| Crystal | Space group | Case | Theory | Mean width of the phonons, as a share of their frequency, in r2SCAN at 300 K [%] | Share of the lattice thermal conductivity that is tunnelling between modes at 300 K by the Boltzmann equation in r2SCAN [%] |
|---|---|---|---|---|---|
| orthorhombic O3TcZn | Pca21 | temperature: 300 | Boltzmann equation in r²SCAN | 3.2 | 21.70 |